1. C20H14N2O8 (P-1), self-trapped hole: r2SCAN+rVV10 trapping energy E_trap 0.70 eV, trap level above the valence band edge 1.42 eV, distortion energy E_dist 0.72 eV, hopping activation energy E_a 0.31 eV
2. CuIn2PS2 (I-4m2), copper vacancy (V(Cu)), in the growth that favours it most: r2SCAN with HSE06 band edges defect formation energy ΔH_D,q (q = 0, E_F = E_V) 1.22 eV, defect formation energy ΔH_D,q (q = -1, E_F = E_V) 1.26 eV
3. Sc9Ga3O2 (P-3m1), (10-10) surface, ending in half a plane of Sc over ScGaO, 2 Sc and ScGa: r²SCAN work function φ 3.41 eV
4. InNbO4 (P2/c), Mg on In's site, in the growth that favours it most: r2SCAN with HSE06 band edges energy of defect formation with the Fermi level at the gap centre 0.24 eV
5. 3C-silicon carbide (F-43m), hydrogen interstitial defect (H(i)): r2SCAN with HSE06 band edges transition level (+/−) above E_v 1.80 eV, transition level (+/−) below E_c 0.43 eV
6. zinc silicate-II, antisite silicon on the zinc sublattice (Si(Zn)): DD-RSH-CAM (remark: further charges may be stable) transition level (2+/0) above E_v 6.19 eV, transition level (2+/0) below E_c 0.62 eV
7. ordered Hg0.5Zn0.5Se (Pna21), (100)-oriented surface, terminated by HgZnSe2 over HgZnSe2: r2SCAN+rVV10 computed band gap at the surface 0.52 eV
8. Ga2O3, Ge migration by the interstitial mechanism, β-phase, charge +4: r²SCAN (remark: In r2SCAN a form with the displaced host atom further from the guest, or the host further rearranged, lies up to 0.1 eV below the lowest compact form; this method missed its lab check) migration energy along the [0 0 1] direction 0.88 eV
9. Mg0.75Ag0.25Te (P63mc), random substitutional alloy: r2SCAN+rVV10 atomic volume 32.8 A^3/atom
10. ordered Mg0.25Cd0.25Zn0.5Se (I-42m), indium atom occupying a cadmium lattice site (In(Cd)), in the growth that favours it most: r2SCAN+rVV10 with HSE06 band edges (remark: further charges may be stable) defect formation energy ΔH_D,q (q = +1, E_F = E_V) -1.37 eV, defect formation energy ΔH_D,q (q = -1, E_F = E_V) 3.80 eV
11. CuCrO2 (R-3m), (11-20) surface, ending in CuCrO2 over CuCrO2: r2SCAN+U specific surface energy 1.59 J m-2
12. Ba2LaBiO6 (C2/m), (001)-oriented surface, terminated by half a plane of La over O, from the bulk band edges: r²SCAN E_vac − E_VBM 3.58 eV